Simulation summary

| compound | case | theory | remark | result |
|---|---|---|---|---|
| amorphous In-Ga-Zn oxide (In:Ga:Zn = 10:1:1) | In atom (with a share of the trapped electrons; neighbours O at 2.11, 2.12 and 2.14 Å; H at 2.25 Å; nearest metal In at 2.87 Å; 1.47 Å from the defect) at an O vacancy with one H 2.3 Å away (charge -1; as H on metal; the missing O was bonded to 3 In; the metals nearest to the vacant site are In at 1.5 Å, In at 1.9 Å, In at 2.3 Å, In at 3.1 Å and In at 3.5 Å) | r2SCAN meta-GGA | not checked against measurements; a learned potential made the glass; it may ionize in a larger cell; metals trap two of the electrons, and in HSE06 such forms are almost never as stable as charge +1; without the cell's charged background, about 0.2 eV higher per unit of positive charge; with the core hole its sign may differ | initial-state contribution to the In 1s binding energy shift from the average over In atoms in the defect-free film 0.29 eV; initial-state In 1s core-level shift (CLS) from the same atom's binding energy in the pristine structure 0.18 eV |
| unsupported (011) nanosheet comprising 8 cationic layers of orthorhombic Pbcn-Hf₀.₅Zr₀.₅O₂ | indices based on a 4.9 × 5.7 × 5.2 Å unit cell, layered Hf/Zr ordering, 2 adsorbed H₂O per face, 38 Å² surface cell | r2SCAN on r2SCAN+rVV10 geometries | not checked against measurements; it may have no barrier to the lower form; only metastable | E − E_ref (ref.: bulk monoclinic P21/c with isolated H₂O at 0 K) 210.8 meV per cation |
| aqueous conversion of [La(C6H4O2)2(H2O)5]⁻ (distorted capped square antiprismatic, singlet, ligand bound by 4 phenolic O) to [La(C6H4O2)2(H2O)3]⁻ (capped octahedral, singlet, ligand bound by 4 phenolic O) | balanced by liquid water; ligand, in any protonation state: catecholate | ωB97M-V/SMD//B3LYP-D4 with no outer waters | not checked against measurements | Gibbs energy change under standard-state conditions at 25 °C -4.5 kJ mol⁻¹ |
| amorphous 4:1:1 indium-gallium-zinc oxide | In atom (bonded to 6 O; 3.95 Å from the defect) at an O vacancy with one H 2.5 Å away (charge -1; as H on metal; the missing O was bonded to 4 In; the metals nearest to the vacant site are In at 1.9 Å, In at 2.0 Å, In at 2.0 Å, In at 2.4 Å and In at 3.7 Å) | LAK on r2SCAN geometries | such values missed their lab check, which had only other elements; a learned potential made the glass; the structure isn't a minimum in HSE06; it may ionize in a larger cell; metals trap two of the electrons, and in HSE06 such forms are almost never as stable as charge +1; includes a lasting rearrangement of the glass | ¹¹⁵In quadrupole coupling C_Q (eQV_zz/h) 108 MHz |